Simulation summary

crystal, symmetry, method, theoretical band gap Eg [eV]
LaMg2As2, "C2/m, no. 12", HSE12, 0.00
In6PAs5, "P3m1, no. 156", r²SCAN+D3(BJ)-ATM, 0.31